* TiNbAl6 in Cmmm: DFT-PBEsol lattice constant a 5.396 Å, lattice constant b 8.570 Å, lattice constant c 5.395 Å
* As1 Ga2 P1 in No. 31, (100) slab, 7.9 Å film: DFT (r2SCAN) computed band gap 1.38 eV; vs experiment: bulk GaP0.5As0.5 (alloy, F-43m): band gap = 2.05 eV